compound; symmetry; system; method; remark; formation enthalpy [eV]
monoclinic Sc₃In₂Al₃N₈; P2/m, #10; neutral N self-interstitial (Nᵢ), pure-element reservoirs, 32-atom supercell; r²SCAN+rVV10; -; 3.67
rhombohedral Pb₃SnS₄; R3̄m, #166; neutral Sn-site vacancy (V(Sn)), pure-element reservoirs, 32-atom supercell; SevenNet-l3i5 (machine-learned potential); -; 1.04
trigonal ScInGaN₃; P3m1, #156; neutral Sc-site vacancy (V(Sc)) (site 1 of 2), pure-element reservoirs, 36-atom supercell; SevenNet-0+D3(BJ) (machine-learned potential); -; 8.90
tetragonal Mo₅RuAl₂; P4̄m2, #115; neutral Al on the Mo site (Al(Mo)) (site 1 of 2), pure-element reservoirs, 32-atom supercell; hybrid DFT (HSE06); doubtful: it includes the strain energy of another functional's geometry; -0.25